DFT results

## TbTmO₂(OH)₂ (Pm)
r2SCAN results
formation energy from the elements: -2.91 eV/atom

## TaO₂ (I4₁/a)
r2SCAN results
energy separation between the two highest valence bands: 0.00 eV

## Ca3Ru2Zn9 (Immm)
r2SCAN results
first-neighbor distance r(Zn–Zn): 2.52 Å
distance between the nearest ruthenium and zinc atoms: 2.57 Å
distance between the nearest calcium and zinc atoms: 2.98 Å
distance between the nearest calcium and ruthenium atoms: 3.01 Å

## Nb3Mo2Mn (Cmmm)
r2SCAN results
product of resistivity and electron mean free path along the least favourable axis: 22.7 ×10⁻¹⁶ Ω m²

## Ru3Pt2 (C2/m)
r2SCAN results
reflectance at 450 nm: 75 %
reflectance at 550 nm: 78 %
reflectance at 633 nm: 78 %
reflectance at 650 nm: 78 %

## MnS₂ (P2₁/m)
r2SCAN+rVV10 shifted to the HSE06 gap results
index of refraction along b at a wavelength of 589 nm: 3.48
n(589 nm, E ⊥ ab): 3.50
refractive index na at 589 nm: 4.58
lab value: MnS2 (hauerite, Pa-3): refractive index 2.69 (single crystal, at 671 nm, lithium light)

## CaLaPd10 (Pmmm)
r2SCAN results
volume-specific absorption cross-section σ_abs/V of a small sphere in H₂O (400–700 nm): 17 μm²/μm³
volume-specific absorption cross-section σ_abs/V of a small sphere in H₂O (700–1350 nm): 4.6 μm²/μm³

## LaPd (Cmcm)
r2SCAN results
elastic tensor component C11: 93.9 GPa
elastic tensor component C12: 55.8 GPa
elastic tensor component C13: 57.2 GPa
elastic tensor component C22: 86.3 GPa
elastic tensor component C23: 68.8 GPa
elastic tensor component C33: 90.8 GPa